Calculations on the reaction Si3H8(g) → SiH(SiH3)2* + H* (dissociative adsorption) at the two atoms of one dimer (bare Ge and bare Ge) on otherwise Cl-terminated Ge(001)-(2×1) (slab model with a 2.56 nm² lateral cell) with rev-vdW-DF2//r²SCAN+rVV10 (remark: not checked against measurements) yield an adsorption energy prior to reaction, negative for binding of -0.82 eV and a reaction energy ΔE, separated reactants → product of -1.45 eV. With r²SCAN with semicore states, we obtain for an In atom (bonded to 5 O at 2.02 to 2.51 Å) in amorphous phase of In-Ga-Zn-O with 2:3:1 cation stoichiometry (pristine, quenched model 4) (remark: such values missed their lab check, which had only other elements; a learned potential made the glass) a QCC C_Q for In-115 of 141 MHz.